Calculated properties

Task: estimate the GGA-PBE result for Al2As4BiGa3 (R3m) (remark: without LO-TO splitting).
Answer: ω_max(Γ) 340 cm^-1

Q: What does PW91 give for ordered Na0.5Li0.5VSe2 (P2/m) (remark: doubtful: it includes the strain energy of another functional's geometry)?
A: The enthalpy of formation is -1.0 eV atom⁻¹.

Task: estimate the GGA-PBEsol result for AlFe3Ni3Sb (Amm2) (+1.5% biaxial strain parallel to (001)).
Answer: volume per atom 12 Å³ per atom

Q: What does WC+SOC give for cubic perovskite BaFeO3?
A: The DOS within ~0.2 eV of EF is 0.230 states/eV per atom and the maximum local spin moment is 2.739 Bohr magnetons.